Computed values

When monoclinic Ge2 Sb1 Sn1 (P21/m) is calculated with r²SCAN+rVV10, the volume is 27.9 Å³ per atom.